With HSE06-D3(BJ) on r2SCAN+rVV10 geometries, we obtain for a bilayer of GaSe-type GaInS2 (S-In-Ga-S from the bottom) on HfSe2 in AbC CaaC stacking (stacking listed bottom to top, anions in uppercase, layers strained to a common in-plane lattice constant) (remark: not checked against measurements; sensitive to the layer spacing, which this method didn't relax) an energy relative to AbC AbbA stacking of 119.80 meV per unit cell.
With r2SCAN+rVV10, we obtain for a bilayer of GaSe-type Ga2SSe (Se-Ga-Ga-S from the bottom) on SnS2 with its upper layer shifted 5/12 of the cell's long diagonal from AbC CaaC stacking (sites lettered from the bottom, anions in capitals, strained to a common lattice, AbC AbbA is at 1/3) (remark: not checked against measurements) an energy relative to AbC AbbA stacking of 7.82 meV per unit cell, an interlayer distance between facing atomic planes of 3.259 Å and an electrostatic potential difference (vacuum above minus vacuum below) of -172.7 mV.
With r2SCAN+rVV10, we obtain for a bilayer of GaSe-type Ga2SeTe (Se-Ga-Ga-Te from the bottom) on SnSe2 midway between AbC AbbA and AbC BccB stacking (stacking listed bottom to top, anions in uppercase, layers strained to a common in-plane lattice constant) (remark: not checked against measurements) an energy relative to AbC AbbA stacking of 19.59 meV per unit cell, an interlayer distance between facing atomic planes of 3.311 Å and an electrostatic potential difference (vacuum above minus vacuum below) of 416.1 mV.
With optB86b-vdW, we obtain for a parallel bilayer of GaSe-type AlSe on ZrS2 in AbC CaaC stacking (stacking listed bottom to top, anions in uppercase, layers strained to a common in-plane lattice constant) (remark: not checked against measurements; sensitive to the choice of valence shells) an energy relative to AbC AbbA stacking of 72.33 meV per unit cell and an interlayer distance between facing atomic planes of 3.628 Å.